Task: estimate the TPSS result for Heusler MnRh2Si.
Answer: formation energy -0.6 eV/atom

Q: What does SevenNet-0 (machine-learned potential) give for VMoPt14 in No. 44?
A: The formation energy is -0.2 eV/atom.